First-principles data

bare Ru(0001), reaction Rh(acac)3 → C15H20O6Rh* + H* (by C-H scission; Rh(acac)3 = tris(acetylacetonato)rhodium) at a full inhibitor layer of (dimethylamino)trimethylsilane (bound by SiMe3(NMe2) → SiC5H14N* + ½ H2; 1.9 per nm²), less one molecule per cell,, 1.57 nm² cell, gas at 10 Pa / transition-state theory on r²SCAN+rVV10 (remark: not checked against measurements; a higher saddle may lie on the way; an unconfirmed saddle; assumes that the H is carried off; with estimated vibrations) / log10(net TOF / s⁻¹) at 150 °C, without competing reactions 4.1 / log10(net TOF / s⁻¹) at 250 °C, without competing reactions 4.1 / log10(net TOF / s⁻¹) at 350 °C, without competing reactions 4.0
clean Cu(111) surface, reaction [C3H3N2]* + Ru(tmm)(CO)3 → [C3H3N2]Ru(tmm)(CO)2* + CO (Ru(tmm)(CO)3 = tricarbonyl(trimethylenemethane)ruthenium) at a full inhibitor layer of imidazole (bound by imidazole → C3H3N2* + ½ H2; 6.1 per nm²), 1.48 nm² periodic slab, gas held at 10 Pa / transition-state theory on rev-vdW-DF2//r²SCAN+rVV10 (remark: not checked against measurements; from a constrained structure, not a true saddle; the final products' energy is unknown; with estimated vibrations) / log10(net TOF / s⁻¹) at 150 °C, without competing reactions -34.2 / log10(net TOF / s⁻¹) at 250 °C, without competing reactions -27.9 / log10(net TOF / s⁻¹) at 350 °C, without competing reactions -23.6